Computed values

SiOH adsorbed on the Ru (101̄1) facet by rev-vdW-DF2 (remark: this method missed its lab check) → ΔEf (vs. H₂O(g), SiH₄(g), H₂(g)) -3.28 eV
N on O's site in amorphous InGaZnO4 of low density (5.24 g/cm³), at an O site originally bonded to Ga at 1.82 Å, Zn at 1.90 Å, In at 2.11 Å, Fermi level at the conduction band minimum, against ½N2 and ½O2 by HISS (remark: a learned potential made the glass; not checked against measurements, and a related check on crystals missed; one site in one model; includes a lasting rearrangement of the glass) → E^f (q = -1) 3.60 eV
CH₃C(CH)O adsorbed on the Mo (321) facet by optB88-vdW//rev-vdW-DF2 (remark: the same calculation in rev-vdW-DF2 missed its lab check) → ΔEf (vs. CH₄(g), H₂O(g), H₂(g)) 0.99 eV